According to PBE, intermetallic CoAgSn$_2$ [#164] has a bulk elastic modulus of 78 GPa. According to PET-OMAD-S (machine-learned potential), In3Ga4N7 [R3m] has a bulk elastic modulus of 152 GPa.